First-principles data

dicesium plutonyl tetrachloride (space group C2/m), (001) facet, 5.9 Å thick film | HSE06 | largest spin moment on one atom: 1.677 μB
Pd2Sc2Ge (space group C2/c), (100) facet, 8.5 Å thick film | AM05 | density of states within about 0.2 eV of the Fermi level: 0.655 states/eV per atom
CdSnZnO3 (space group P21/m) | r²SCAN+D3(BJ) (remark: doubtful) | hole mass (harmonic mean over directions): 0.931 m_e
SnZnBa2 (space group P2_1/m), Al_Sn, on 1 of 8 sublattice sites | r²SCAN | lattice constant a: 7.069 Å | lattice constant b: 4.838 Å | lattice constant c: 9.460 Å | mean distance from the doped site to its 2 nearest neighbours: 2.759 Å | change in volume per atom: -0.340 %
SnZn2Sb2 (space group I4cm), (100) surface, 12.5 Å film | HSE06 | work function: 5.1 eV
monoclinic barium iridium trioxide (space group C2/m), Sb_Ir (site 3 of 4), on 1 of 6 sublattice sites | GGA-PBEsol | density of states within about 0.4 eV of the Fermi level: 0.346 states/eV per atom | spin polarisation near the Fermi level: -7.02 % | net spin moment of the cell: 1.524 μB | largest spin moment on one atom: 0.418 μB
gamma-H4NBr, isolated sheet, layer number N = 1 | rev-vdW-DF2 | electron effective mass: 0.55 m_e
Ge2STe (space group Pmc2_1), Ga_Ge (next to 1 S), on 1 of 16 sublattice sites | LDA (remark: doubtful: it includes the strain energy of another functional's geometry) | substitution energy: 0.0 eV
VTaO4 (space group C2/m), neutral V vacancy, 36-atom cell | GGA-PBEsol (remark: doubtful: it relaxed to a cell whose proportions differ from the given one's by over 8%) | net spin moment of the cell: 7 μB | largest spin moment on one atom: 1.151 μB
K2Li2ThS4 (space group C2/m), Ba substituting for K, 1 in 8 | r²SCAN+rVV10 (remark: doubtful: the moment doesn't fit the electron count, so bands are partly filled on this k-mesh) | net spin moment of the cell: 0.556 μB | largest spin moment on one atom: 0.097 μB
4H-Ge (space group P63/mmc) | HSE06 | theoretical smallest direct gap: 0.618 eV
FeMnGe (space group Pnma), (001) facet, 11.2 Å thick film | HSE06 | theoretical band gap: 0.0 eV
Mo4WN5 (space group P-6m2), v_Mo^0 (site 1 of 2), 40-atom host supercell, chemical potentials taken from the elemental phases | SOGGA (remark: doubtful: it includes the strain energy of another functional's geometry) | formation energy: 0.4 eV
La2RbCsO4 (space group P-6m2) | HSE06 | theoretical band gap: 4.4 eV
lithium ytterbium sulfide (space group R-3m), Te_S, on 1 of 14 sublattice sites | GGA-PBEsol | density of states within about 0.4 eV of the Fermi level: 3.003 states/eV per atom
NaTCM (space group P-1), B_C (site 2 of 4), doped with 12.5% boron | AK13 (remark: doubtful: the moment doesn't fit the electron count, so bands are partly filled on this k-mesh) | net spin moment of the cell: 0.874 μB | largest spin moment on one atom: 0.387 μB
Hg3Eu (space group P6_3/mmc), (0001) facet, 5.0 Å thick film | MGGAC (remark: not the ground state; doubtful) | magnetic moment: 1.9 μB/atom
Al4CuCoRu2, slab cut parallel to the (110) plane, ~8 Å thick, outermost Al replaced by Ir | GGA-PBEsol | mean distance to the nearest neighbour: 2.474 Å | height between the outermost atoms: 6.969 Å | distance from a replaced site to the nearest atom of the rest of the film: 2.412 Å
Ag5Zr (space group C2/m), (100) facet, 13.1 Å thick film | HISS | theoretical band gap: 0.0 eV
SnRuU (space group P31m), Sn_Ru^0 (next to 6 Sn and 3 U), 27 atoms per supercell | GGA-PBEsol | density of states within about 0.4 eV of the Fermi level: 1.946 states/eV per atom | spin polarisation near the Fermi level: 65.23 % | net spin moment of the cell: 15.5 μB | largest spin moment on one atom: 1.724 μB
CdMgHgZnS4 (space group C2) | r²SCAN | hole mass (harmonic mean over directions): 0.413 m_e | energy of mixing from CdHg2ZnS4 and CdMg2ZnS4 in the C2 structure: 3.698 meV/atom
BaScIrO6 (space group P312) | GGA-PBEsol | bulk modulus: 84 GPa
AlK2H5 (space group P4/mmm), Cu_i^0, 32 atoms per supercell | GAM | net spin moment of the cell: 1 μB | largest spin moment on one atom: 0.140 μB
CuPt2Y (space group I4/mmm), (100) facet, 8.2 Å thick film | GGA-PBEsol | surface energy: 1.7 J/m2